compound & system & functional & remark & initial-state (IS) contribution to the F 1s core-electron binding energy (CEBE) shift from F bound to another F atom in gaseous F2 [eV] \\
\hline
hydroxylated (0001) surface of hexagonal La2O3 with 10.0 OH groups per nm² & F atom (bonded to La of the surface; accepting 3 H bonds from O) of reacted F2 (split into 2 × F (on La)), coverage 0.83 per nm² & r2SCAN ΔSCF on r2SCAN+rVV10 geometries & not checked against measurements; one of several forms of this termination; the surface is metastable, as it has a lower form; other products may be lower & -7.18 \\